First-principles data

## Ni3CoHf4Ge4 (space group I-42m), -1% (001) biaxial strain
GGA-PBEsol results
atomic volume: 14.8 A^3/atom

## Hf2N (space group I41/amd), +2.4% uniaxial strain along [110]
GGA-PBEsol results
atomic volume: 15.3 A^3/atom

## AlNi2PtSc4 (space group R-3m), -1.5% (0001) biaxial strain
r²SCAN results
atomic volume: 16.9 A^3/atom

## Cr2MoWC2 (space group Pm)
HSE03 results
atomic volume: 10.9 A^3/atom